Mg2Zn3 (R-3m); DFT-r2SCAN; shear modulus 34 GPa; Young's modulus 88 GPa
Sc2CdO (R-3m); DFT-r2SCAN; shear modulus 56 GPa; Young's modulus 142 GPa
Mo3N2 (#70); r²SCAN+rVV10; shear modulus 156 GPa; Young's modulus 405 GPa
Zn3CuLa (#63); r²SCAN+rVV10; shear modulus 18 GPa; Young's modulus 50 GPa
Bi8Ni8TiPr7 (#216); DFT-r2SCAN; shear modulus 42 GPa; Young's modulus 108 GPa
Cu2Sc7Te2 (#44); DFT-r2SCAN; shear modulus 40 GPa; Young's modulus 101 GPa
La2Ir2Be (C2/c); DFT-r2SCAN; shear modulus 24 GPa; Young's modulus 68 GPa
UH3CPO5 (#2); r²SCAN+rVV10; shear modulus 17 GPa; Young's modulus 42 GPa
Sc5As4Te (#71); r²SCAN+rVV10; shear modulus 60 GPa; Young's modulus 147 GPa
D022 Pd3Nb; DFT-r2SCAN; shear modulus 87 GPa; Young's modulus 229 GPa
Mo2ThGe2C (#127); r²SCAN+rVV10; shear modulus 93 GPa; Young's modulus 237 GPa
TmAu4 (I4/m); DFT-r2SCAN; shear modulus 35 GPa; Young's modulus 98 GPa
Ti5In2 (C2/m); DFT-r2SCAN; shear modulus 46 GPa; Young's modulus 120 GPa
spinel Cr2MnS4; DFT-r2SCAN; shear modulus 37 GPa; Young's modulus 97 GPa
CoFe12Ge3 (#221); DFT-r2SCAN; shear modulus 31 GPa; Young's modulus 89 GPa
Al3Y6O (#36); r²SCAN+rVV10; shear modulus 29 GPa; Young's modulus 75 GPa
HfCaN2 (#166); DFT-r2SCAN; shear modulus 141 GPa; Young's modulus 337 GPa
Rh3SmSi2 (#191); DFT-r2SCAN; shear modulus 108 GPa; Young's modulus 272 GPa
Ti3SiN (#63); DFT-r2SCAN; shear modulus 120 GPa; Young's modulus 296 GPa
Ag6SrO4 (#52); DFT-r2SCAN; shear modulus 16 GPa; Young's modulus 44 GPa
SrAlSiN3 (Pmn21); r²SCAN+rVV10; shear modulus 103 GPa; Young's modulus 257 GPa
Nd8Cr7IrO24 (P-1); r²SCAN+U; shear modulus 89 GPa; Young's modulus 231 GPa
dolomite-type MgSnB2O6; r²SCAN+rVV10; shear modulus 93 GPa; Young's modulus 234 GPa
ErNi4B (P6/mmm); DFT-r2SCAN; shear modulus 86 GPa; Young's modulus 223 GPa